When HfZr3In2C2 (space group P3m1) is calculated with r2SCAN (remark: metallic, and in good metals electrons carry most of the heat), the bulk modulus divided by modulus of rigidity is 1.40, the speed of longitudinal sound waves is 5.60 km/s, the transverse wave speed c_T is 3.38 km/s, the mean sound velocity v_m is 3.74 km/s, the Debye temperature T_D is 423 K and the κ_ph,min is 0.99 W m-1 K-1.
We ran r²SCAN+rVV10 on Co₂La₆Pd (space group P-31m) and found that its 4d-projected electron count per Pd site in the occupied bands is 9.1 and its occupied Pd 4d band center relative to the Fermi level is -3.96 eV.
We ran r2SCAN on BiO₆PdSn (space group P-31c) and found that its 5s-projected electron count per Sn site in the occupied bands is 0.6, its occupied Sn 5s band center relative to the Fermi level is -6.64 eV, its 5p-projected electron count per Sn site in the occupied bands is 0.9, its occupied Sn 5p band center relative to the Fermi level is -4.46 eV, its 2p-projected electron count per O site in the occupied bands is 4.9 and its occupied O 2p band center relative to the Fermi level is -3.20 eV.
When ordered ScSe₀.₅S₀.₅ (space group R3m) is calculated with r2SCAN, the mean Bader basin volume V_Bader of Sc is 11.5 Å3, the mean Bader basin volume V_Bader of Se is 28.3 Å3 and the mean Bader basin volume V_Bader of S is 24.8 Å3.
When Ag₂BaCaIn₂ (space group P-3m1) is calculated with r2SCAN, the ħω_p (intraband, unscreened) is 3.55 eV, the minimum unscreened plasma energy over polarizations is 1.90 eV, the lowest plasmon excitation energy is 9.41 eV, the LSPR quality factor −ε′/ε″ (λ = 633 nm) is 0.50, the solar absorptance α_s (opaque) is 41 % and the luminous transmittance of a 10 nm thick film is 35 %.
When Ag2Se (space group Fm-3m) is calculated with r2SCAN, the imaginary part of the dielectric constant due to interband transitions at 3 eV is 4.2 and the imaginary part of the dielectric constant due to interband transitions at 5 eV is 7.3.
When FeMg₃O₄ (space group P2₁/m) is calculated with r²SCAN+U, the distance to the convex hull is 12 meV per atom and the D_calc is 4.19 g/cc.
When As₂K₄PdS₈ (space group P-1) is calculated with HSE06, the calculated direct gap E_g^dir is 2.74 eV and the calculated fundamental gap including spin–orbit effects is 2.74 eV.